KOH·2H2O [#99] | DFT-r2SCAN | average volume per atom: 9.0 Å3/atom
PtLi2Sb2 [#141] | r2SCAN+rVV10 | average volume per atom: 19.5 Å3/atom